crystal	space group	system	functional	remark	calculated Eg [eV]
SrLaAgSe3	C2/m	-1.5% biaxial strain in the (010) plane	HSEsol	-	1.67
C8H10N2Se6	P1	-	HSE06+D3(BJ)	-	0.34
Ir3Y2Zr	P4/mmm	-	v2-sregTM	-	0.00
C8H9NSe	P-1	at 1.5 GPa	HSE06+D3(BJ)	-	2.78
AgEuFTe	P4/nmm	-3% uniaxial strain along [110]	HSE06 hybrid DFT	-	1.91
Sn7S3SeTe3	R3m	-	LAK	doubtful: the gap is so narrow that the bands may be crossed or inverted	0.05
Fe3NiZr2	R-3m	-	r2SCAN+rVV10	not the ground state	0.00
NbAu5	Cmmm	+2% biaxial strain in the (001) plane, other dimensions held	DFT-LDA	-	0.00